- MgAl2S4 (magnesium thioaluminate) [Pnma, no. 62], Fe at the Mg position: r2SCAN with HSE06 band edges (remark: further charges may be stable) transition level above valence band (+2/+1) 0.07 eV, transition level below conduction band (+2/+1) 3.99 eV, transition level above valence band (+1/0) 1.34 eV, transition level below conduction band (+1/0) 2.73 eV, transition level above valence band (0/-1) 3.37 eV, transition level below conduction band (0/-1) 0.69 eV
- La2CuGaSe5 [Cmc21], Ga on Cu's site: DFT-HSE06 (remark: further charges may be stable) transition level above valence band (+2/+1) 1.04 eV, transition level below conduction band (+2/+1) 0.37 eV, transition level above valence band (+1/0) 1.21 eV, transition level below conduction band (+1/0) 0.19 eV